chalcopyrite InCuTe2, Pb incorporated on the Cu sublattice, 1 in every 8 substituted | DFT-HSE06 (remark: doubtful) | substitution energy: 1.86 eV